Computed values

interstitial O near the Si(110)/SiO$_{2}$ interface (1.2 Å into Si from interface 2, 2 Si bonds at q = 0, 2 Si bonds at q = -2) was studied in HSE (remark: one site in one model; a metastable level; its rebonding leaves an atom further out short of a bond; a charge may be bound only by the small cell; this method missed its lab check), where its energy of the -1/-2 charge transition level above the valence-band maximum of silicon equals 1.03 eV, its trap level depth E$_{c}$ − E$_{t}$ for the -1/-2 transition, relative to E$_{c}$ of silicon equals 0.09 eV, its -1/-2 trap level above the valence band edge of amorphous SiO$_{2}$ equals 4.63 eV and its trap level (-1/-2) below E$_{C}$ of a-SiO$_{2}$ equals 2.84 eV.